* K4BN2Cl [Pmm2]: DFT (r2SCAN) density 1.99 g/cm³, energy above competing phases 26 meV/atom, cohesive energy 3.52 eV/atom